When Va_Ti in rutile (TiO2) (charge -1, spin 1/2, about C1 symmetry, nucleus: Ti with 6 O at 1.77 to 2.14 Å, 2.88 Å from the atom with the most spin) is calculated with HSE (remark: this charge is never the stable one; the state is in doubt), the d-orbital spin population in the atom's PAW sphere is -0.002 electrons.